DFT results

Sr3TaAs3O in #62 by r²SCAN+rVV10 -> occupation n_2p per O atom 5.0, DOS-weighted average of E − E_VBM over occupied O 2p states -4.80 eV
NiGa2GeO6 in #15 by r²SCAN+U -> occupation n_4s per Ge atom 0.6, DOS-weighted average of E − E_VBM over occupied Ge 4s states -8.14 eV, occupation n_4p per Ge atom 0.9, DOS-weighted average of E − E_VBM over occupied Ge 4p states -5.15 eV, occupation n_2p per O atom 5.0, DOS-weighted average of E − E_VBM over occupied O 2p states -3.19 eV
Sc2Pt3CuSi4 in P-4m2 by r²SCAN -> occupation n_3d per Sc atom 1.8, mean energy of the filled scandium 3d states measured from the Fermi level -2.13 eV, occupation n_5d per Pt atom 9.0, mean energy of the filled platinum 5d states measured from the Fermi level -4.74 eV, occupation n_3d per Cu atom 9.7, mean energy of the filled copper 3d states measured from the Fermi level -3.62 eV
Bi6CdO4(PO4)4 in #2 by r²SCAN -> occupation n_3p per P atom 1.0, DOS-weighted average of E − E_VBM over occupied P 3p states -5.05 eV, occupation n_2p per O atom 5.0, DOS-weighted average of E − E_VBM over occupied O 2p states -2.76 eV